At the r²SCAN level, SnIn3Sc12 [P4/mmm] shows an average QTAIM charge of Sc of 0.86 e, an average QTAIM charge of In of -2.44 e and an average QTAIM charge of Sn of -2.41 e.
At the r²SCAN level, PdTbGe2 [Immm] shows an average QTAIM charge of Tb of 1.61 e, an average QTAIM charge of Pd of -0.90 e and an average QTAIM charge of Ge of -0.36 e.